crystal & case & theory & remark & E$_{final}$ (ref. neutral passivated site + h⁺ at the Si$_{0.75}$Ge$_{0.25}$ VBM) [eV] \\
\hline
a Si dangling bond (backed by two Ge and one O) near the interface of HfO2/SiO2 on Si0.75Ge0.25(001) strained to Si & 0.4 Å into the Si0.75Ge0.25 from interface 4, the lower (001) face of Si0.75Ge0.25 against SiO2, total charge +1, reaction: Si-H → bare Si + H on a nearby anion & HISS & one path at one site in one model; the products have a lower arrangement; the same calculation in HSE06 missed its lab check & 2.35 \\